Calculated properties

β-Si3N4(0001) slab covered with 6.0 Cl/nm² and 6.0 NH/nm², etch step (*N)SiCl3 + Cl2(g) → *NCl + SiCl4(g) (Cl2 breaking the last Si-N back bond; once the site has reacted with 2 HCl), cell area 1.50 nm²
functional: r2SCAN+rVV10
remark: includes the strain of a crowded layer; so low a frequency is only rough
lower bound on the imaginary frequency of the transition state: 179 1/cm

α-cristobalite SiO2(101) with a single-silanol density of 4.9 nm⁻², reaction O-WF5* + AcOH → O-WF4(OAc)* + HF (co-reactant's ligand exchange; following O-H* + WF6 → O-WF5* + HF; the grafted W is bonded to one O of the surface), cell area 1.63 nm²
functional: r2SCAN+rVV10
remark: so low a frequency is only rough
lower bound on the imaginary frequency of the transition state: 122 1/cm

(2×1)-reconstructed Si0.5Ge0.5(100) surface with each dimer atom terminated by one fluorine atom, etch step F2(g) → F (on a further Ge and a further Si) + F (on the site's neighbour Si), with the surface's Ge-Si parted (the first reaction of F2 near the Ge-Si dimer bond of (*Ge)(*Si)(*SiF)GeF), at a site with one Ge that starts bonded to F at 1.75, Si at 2.40, Si at 2.47 and Ge at 2.44 Å, 1.22 nm² cell
functional: r2SCAN+rVV10
remark: one random arrangement of the alloy; the saddle may be that of another motion; so low a frequency is only rough
lower bound on the imaginary frequency of the transition state: 81 1/cm